According to DFT-r2SCAN, Zn on Si's site near the interface of amorphous SiO2 on amorphous InGaZnO4 (2.1 Å into the amorphous SiO2 from interface 2, at a site bonded to 4 O) (remark: one site in one model; shallow levels aren't counted; includes a wider rearrangement of the stack) has a stable charge with the Fermi level at the VBM of amorphous InGaZnO4 of 0.00 e and a stable charge with the Fermi level at the CBM of amorphous InGaZnO4 of -2 e.

At the DFT-r2SCAN level, interstitial O near the interface of amorphous HfO2 on amorphous InGaZnO4 (0.8 Å into the amorphous InGaZnO4 from interface 2, bonded to 1 Hf + 1 In + 1 O at charge +1, bonded to 1 Ga + 2 Hf at charge -2) (remark: one site in one model; shallow levels aren't counted) shows a stable charge with the Fermi level at the VBM of amorphous InGaZnO4 of 1 e and a stable charge with the Fermi level at the CBM of amorphous InGaZnO4 of 0.00 e.